KInTe$_{2}$ [I$\bar{4}$2d] | r2SCAN+rVV10 | E$_{form}$ -0.81 eV atom⁻¹
Bi$_{8}$CoIn$_{7}$O$_{24}$ [P1], no spin | r2SCANh | cell volume per atom 13.8 Å³/atom
SrCoGe$_{3}$ [I4mm] | r2SCAN+rVV10 | cell volume per atom 18.5 Å³/atom
Tl$_{2}$ZnSnTe$_{4}$ [I$\bar{4}$2m], neutral V$_{\mathrm{Te}}$ center, Te-rich | r2SCAN+rVV10 | formation energy E$_{f}$ 1.17 eV
WCr$_{2}$ [I4/mmm], (116)-oriented surface | r²SCAN | γ$_{surf}$ 3.28 J/m2
TiSiO$_{4}$ [F$\bar{4}$3m] | r²SCAN | ε$_{∞}$ (r2SCAN) 2.45
Cu4MnSe4 [I-42m] | r2SCAN+rVV10 | cell volume per atom 19.1 Å³/atom
AgMgGaTe$_{3}$ [Cc], (010)-oriented surface | r2SCAN+rVV10 | γ$_{surf}$ 0.39 J/m2
Tm$_{2}$Mo$_{2}$C$_{3}$ [C2/m] | r²SCAN | cell volume per atom 14.3 Å³/atom
HgZnTe$_{2}$ [P$\bar{4}$m2] | GGA-PBEsol | ⟨γ⟩_Wulff 0.243 J/m2 | area fraction of the dominant facet family in the Wulff shape 55 % | equilibrium crystal shape (ECS) flatness 1.13 | Wulff shape elongation 1 | particle sphericity from the Wulff construction 0.93 | nanoparticle formation energy (size 5 nm) -0.201 eV atom⁻¹
MAX-phase V$_{2}$GaC | HSE | computed band gap 0.00 eV
Zr2I3Br [Pmn21] | r²SCAN | magnetic moment 0.00 μ_B/atom
MgSiAsP [I2$_{1}$2$_{1}$2$_{1}$], H$_{\mathrm{i}}$ center | the study of a defect in DD-RSH-CAM (with r2SCAN's lattice and size correction) | E$_{A}$ − E$_{VBM}$ of the defect (DD-RSH-CAM) 1.51 eV | deepest defect level from the nearest band edge (DD-RSH-CAM) 0.53 eV | interstitial H donor level below the CBM (DD-RSH-CAM) 0.53 eV | E$_{f}$(H_i⁺) at the VBM (DD-RSH-CAM, relative to H$_{2}$ gas) 0.25 eV
Bi14MoO24 [P1] | r²SCAN | magnetic moment 0.00 μ_B/atom
wurtz-stannite Ag$_{2}$CdSiS$_{4}$ | r2SCAN+rVV10 | cell volume per atom 21.9 Å³/atom
Sr3Pt2Cu [Pnma] | r²SCAN | magnetic moment 0.00 μ_B/atom
MgCdSi$_{2}$P$_{4}$ [I$\bar{4}$] | r2SCAN+rVV10 | incompressibility 83 GPa
Al31BN32 [P-43m] | HSE | computed band gap 4.52 eV
Mo$_{2}$Te$_{3}$Se [P6$_{3}$/mmc] | r²SCAN | ε$_{∞}$ (r2SCAN) 14.87
Ba$_{2}$Ge$_{5}$Si$_{3}$O$_{18}$ [P$\bar{6}$] | r²SCAN | incompressibility 125 GPa
YAlSe$_{3}$ [P2$_{1}$/c] | HSE | computed smallest direct gap 2.67 eV | computed band gap in the presence of spin-orbit coupling 2.60 eV
Sc2TiO5 [Cmcm] | r2SCAN+U | magnetic moment 0.00 μ_B/atom
wurtzite SiC, Ni$_{\mathrm{i}}$ center | the study of a defect (r2SCAN, against HSE06's band edges) | defect formation energy E$_{f}$ (E$_{F}$ at midgap, most favorable chemical potentials) 4.86 eV | interstitial E$_{f}$ at E$_{F}$ = E$_{g}$/2 (elemental chemical potential) 4.37 eV
Sr3GaN3 [P63/m], (0001) surface | r²SCAN | γ$_{surf}$ 0.60 J/m2